Computed values

With RPBE on rescaled r2SCAN geometries, we obtain for O bound to the Ti vacancy in Ti2AlN (P6_3/mmc) (O next to 3 Al and 1 Ti) (remark: not checked against measurements) a binding energy of interstitial oxygen to the vacancy excluding ZPE (positive for attraction) of 0.25 eV and a zero-point-corrected vacancy binding energy E_bind of interstitial O (ZPE from r2SCAN, positive when binding is favorable) of 0.25 eV.
Calculations on O bound to the Ni vacancy in NiSi2 (Fm-3m) (O next to 2 Si) with r2SCAN+rVV10 on rescaled r2SCAN geometries (remark: not checked against measurements) yield a binding energy of interstitial oxygen to the vacancy excluding ZPE (positive for attraction) of 1.11 eV and a zero-point-corrected vacancy binding energy E_bind of interstitial O (ZPE from r2SCAN, positive when binding is favorable) of 1.12 eV.